- SrZrIr2Al [No. 119]: DFT-r2SCAN real relative permittivity (n² − k²) at 633 nm 8.2, imaginary permittivity ε″ at 633 nm 20
- Sc2PdZn3 [No. 69]: DFT-r2SCAN real relative permittivity (n² − k²) at 633 nm -8.7, imaginary permittivity ε″ at 633 nm 11
- Hf5SnSb2 [No. 140]: DFT-r2SCAN real relative permittivity (n² − k²) at 633 nm 2.1, imaginary permittivity ε″ at 633 nm 18
- BaAlGe3 [No. 42]: DFT-r2SCAN real relative permittivity (n² − k²) at 633 nm 6.6, imaginary permittivity ε″ at 633 nm 21
- PdTeS [No. 12]: DFT-r2SCAN real relative permittivity (n² − k²) at 633 nm -2.7, imaginary permittivity ε″ at 633 nm 15
- maslovite (BiPtTe): r²SCAN+rVV10 real relative permittivity (n² − k²) at 633 nm 5.1, imaginary permittivity ε″ at 633 nm 25
- ZrTa2N4 [No. 63]: DFT-r2SCAN real relative permittivity (n² − k²) at 633 nm 1.1, imaginary permittivity ε″ at 633 nm 7.1
- BaPdAg2In [No. 44]: DFT-r2SCAN real relative permittivity (n² − k²) at 633 nm -9.0, imaginary permittivity ε″ at 633 nm 12